Simulation summary

G0W0 with the Bethe-Salpeter equation (from r2SCAN) gives Sc2TiO5 (space group Cmcm) an energy of the lowest direct exciton by G0W0 and the Bethe-Salpeter equation of 4.42 eV and a calculated binding energy of the exciton that the optical gap counts of 1.06 eV. G0W0 with the Bethe-Salpeter equation (from r2SCAN) gives 3R-CuAlO2 an energy of the lowest direct exciton by G0W0 and the Bethe-Salpeter equation of 2.78 eV and a calculated binding energy of the exciton that the optical gap counts of 0.45 eV.